Computed values

At the GGA-PBEsol level, the (100) face of FeRh₂Co (I4̄m2) (t_film = 5.5 Å) shows a magnetic moment per atom of 1.42 μB/atom.